Calculated properties

Crystal & Symmetry & System & Functional & Remark & Result \\
\hline
Cr$_5$Ge$_3$ & No. 140 & - & r2SCAN meta-GGA & - & thermal pressure slope ∂P$_{th}$/∂T along a at 300 K 4.3 MPa/K; ∂P$_b$/∂T at constant strain at 300 K 4.3 MPa/K; ∂P$_c$/∂T at constant strain at 300 K 4.3 MPa/K \\
Na$_4$CdP$_2$ & No. 166 & - & r2SCAN+rVV10 & - & average on-site harmonic force constant for sodium 34 N/m; average on-site harmonic force constant for cadmium 114 N/m; average on-site harmonic force constant for phosphorus 100 N/m \\
MnSnF$_4$ & No. 2 & - & r2SCAN+U & - & minimum Mn–F interatomic distance 2.07 Å; minimum Sn–F interatomic distance 2.11 Å \\
CoPt$_3$O$_8$ & No. 166 & - & r2SCAN+rVV10 and HSE06 & - & highest polar LO phonon frequency 670 cm^-1 \\
Ca$_5$TiN$_4$F$_2$ & No. 38 & - & r2SCAN meta-GGA & - & elastic constant C$_{11}$ 142 GPa; elastic constant C$_{12}$ 62.5 GPa; elastic constant C$_{13}$ 38.6 GPa; elastic constant C$_{22}$ 121 GPa; elastic constant C$_{23}$ 54.9 GPa; elastic constant C$_{33}$ 191 GPa \\
ZnIn$_2$SnP$_4$ & No. 121 & electrons & r2SCAN + SOC & - & thermoelectric power at 600 K and a carrier density of 1e+18 cm⁻³ -299 uV/K; thermoelectric power at 600 K and a carrier density of 1e+19 cm⁻³ -145 uV/K; thermoelectric power at 600 K and a carrier density of 1e+20 cm⁻³ -101 uV/K \\
double perovskite Sr$_2$CoOsO$_6$ & No. 87 & - & DFT (PBEsol) & - & current-weighted carrier mean free path ℓ (300 K) 2.9 nm; absolute value of the transport spin polarization 0.0 % \\
PuH$_2$CP$_2$O$_6$ & No. 12 & - & r2SCAN and HSE06 & - & ε$_{inf}$ 3.27; ε$_{ion}$ 4.92; refractive index 1.81; birefringence 0.146; sub-bandgap reflectance 0.083; electronic polarizability 14.4 Å³ per formula unit \\
HfZrGe$_2$O$_8$ & No. 119 & electrons & HSE06 + SOC & - & maximum S²σ/τ at 300 K for abs(S) ≥ 100 μV/K 3.0 ×10¹⁰ W/(m K² s); maximum S²σ/τ at 600 K for abs(S) ≥ 100 μV/K 8.3 ×10¹⁰ W/(m K² s) \\
ZnIn2GeO6 & R3 & - & r2SCAN meta-GGA & - & most intense Raman peak 213 cm^-1; percentage of the total Raman spectral area in the strongest line 20; scattering efficiency of the strongest Raman line 46 ×10⁻⁹ per cm per sr; Raman efficiency (total) 230 ×10⁻⁹ per cm per sr; average electronic dielectric constant 4.30 \\
KSbP2Se6 & P21 & - & HSE06 hybrid DFT & - & ε$_{inf}$ 6.44; refractive index 2.54; birefringence 0.104; sub-bandgap reflectance 0.189; electronic polarizability 42.2 Å³ per formula unit \\
ZnIn2SnAs4 & I-42m & at 300 K & r2SCAN+rVV10 & - & cubic anharmonic force as a percentage of the harmonic force at classical thermal displacements 18; percentage contribution of four-phonon processes to the scattering of heat-carrying phonons 15; percentage contribution of tunneling to thermal conductivity 1 \\
Mg$_3$HfTi$_2$N$_6$ & No. 12 & - & HSE06 + SOC & - & intrinsic S(900 K) along the σ$_{max}$ axis -127 uV/K; intrinsic thermopower along the second most conductive direction at 900 K -122 uV/K; zero-doping Seebeck coefficient at 900 K in the third most conductive principal direction -453 uV/K \\
Na$_2$AuBi & No. 63 & electrons & r2SCAN + SOC & The undoped crystal's own electrons and holes change the coefficient by 10 μV/K or more up to 10¹⁸ per cm³ at 300 K, up to 10¹⁹ at 600 K and up to 10²⁰ at 900 K, and the second set's often at heavier doping and lower temperature too. Those values hang on the gap, and on giving electrons and holes the same relaxation time. r2SCAN usually makes a gap too narrow. HSE06 gives these bands a gap of 0.39 eV & maximum S²σ/τ at 600 K for abs(S) ≥ 100 μV/K 27 ×10¹⁰ W/(m K² s) \\
cesium octafluororhenate(VII) & No. 129 & electrons & r2SCAN + SOC & The electrons are so heavy that they may hop rather than move in bands, which the calculation assumes & maximum PF/τ at 300 K 6.9 ×10¹⁰ W/(m K² s); maximum PF/τ at 600 K 5.1 ×10¹⁰ W/(m K² s); maximum PF/τ at 900 K 3.7 ×10¹⁰ W/(m K² s) \\
CaGeSiO5 & C2/c & at 600 K & r2SCAN meta-GGA & - & phonon frequency below which 50% of the heat is carried for a grain size of 100 nm 102 cm^-1; phonon frequency below which 90% of the heat is carried for a grain size of 100 nm 371 cm^-1 \\